DFT results

| Crystal | Symmetry | System | Functional | Remark | Specific surface energy [J/m2] |
|---|---|---|---|---|---|
| Pr2AuP3 | No. 62 | (102) facet | r2SCAN | perhaps lowered by a distortion | 0.90 |
| zinc-blende Sn0.5Ge0.5 | - | (111) facet | RPBE | - | 0.73 |
| TiVMo2 | No. 225 | (211) facet | r2SCAN | - | 2.72 |
| Sc3N2 | No. 166 | (01-18) facet | r2SCAN | - | 1.36 |